With r2SCAN shifted to the HSE06 gap, we obtain for CeNa2O6Te (space group R-3, no. 148) a refractive index n (λ → ∞) of 1.93, an ion-clamped dielectric constant of 3.71, an index of refraction n for 589 nm light of 1.98, a long-wavelength birefringence of 0.021, an optical birefringence at 589 nm of 0.023 and a constringence of 21. With r2SCAN+rVV10 shifted to the HSE06 gap, we obtain for Ba8AgAs5 (space group I-4) a refractive index n (λ → ∞) of 3.14, an ion-clamped dielectric constant of 9.84, an index of refraction n for 589 nm light of 3.67, a long-wavelength birefringence of 0.208, an optical birefringence at 589 nm of 0.373 and a direct absorption onset at α = 1 μm⁻¹ of 1.52 eV.